DFT results

compound, space group, case, method, remark, electron effective mass m* [m₀]
Sc2SbAsSe4Te2, Pm, -, r2SCAN+D3(BJ), -, 0.52
Al3As2P, Cmc21, -, GGA-PBE, doubtful, 0.32
MgCdTiSnO6, R3, -, GGA-PBEsol, -, 0.43
HfSSe, P21/m, "nanosheet, 1-layer slab", rev-vdW-DF2, doubtful, 0.40
ZnCd4S4Se, Cm, -, GGA-PBE, -, 0.12
ordered PbSe0.5S0.5, -, nanosheet, GGA-PBEsol, -, 0.13
Cd3Mg5S5Se3, Cm, -, GGA-PBE, -, 0.20
Ta3NbN4O4, Cm, -, GGA-PBEsol, doubtful, 0.88
InBN2, Cm, -, GGA-PBE, -, 0.18
Hf3Ge2SiN8, C2/m, -, r²SCAN, -, 0.49
SrPbHfZrO6, R3m, -, GGA-PBEsol, doubtful, 0.43
W2Mo2S5Te3, Cm, -, GGA-PBE, doubtful, 0.64